Computed values

Formula & Symmetry & System & Functional & Result \\
\hline
SrGa2Al & Pnma & substitutional Sn impurity at the Al site, 1/8 substitution & r2SCAN+D3(BJ)-ATM & density of states within about 0.4 eV of the Fermi level 0.259 states/eV per atom \\
Ti2OF5 & Imm2 & substitutional vanadium impurity at the Ti site, 1/8 substitution & GGA-PBEsol & density of states within about 0.4 eV of the Fermi level 0.432 states/eV per atom; spin polarisation near the Fermi level 53.95 %; net spin moment of the cell 4.958 μB \\
WC-type NbN & - & - & HISS & density of states within about 0.4 eV of the Fermi level 0.032 states/eV per atom \\
PdAuAg6 & P-6m2 & neutral Ag vacancy defect (site 2 of 2), cell size N_atoms = 24 & HSE & density of states within about 0.4 eV of the Fermi level 0.243 states/eV per atom \\